Simulation summary

1. a-InGaZnO₄ (cooling rate 3 K/ps), In atom (neighbours O at 2.00, 2.01, 2.11, 2.35 and 2.58 Å; nearest metal In at 3.36 Å; 4.61 Å from the defect) at an O vacancy (charge +1; the missing O was bonded to 3 Ga; nearest metals Ga at 1.9 Å, Ga at 1.9 Å, Ga at 2.2 Å, Ga at 2.9 Å and Zn at 3.4 Å): HSE06 on r²SCAN geometries (remark: not checked against measurements; a learned potential made the glass; this method's Ga and In couplings were 30 to 70% too small in two measured radicals; the isotropic part lacks core polarization; this form is never the stable one in HSE06) Fermi contact term for ¹¹⁵In -22.1 MHz, principal ¹¹⁵In hyperfine coupling constant of least magnitude -21.3 MHz, middle eigenvalue of the In-115 hyperfine matrix (ordered by magnitude) -22.3 MHz, largest-magnitude eigenvalue of the In-115 hyperfine matrix -22.8 MHz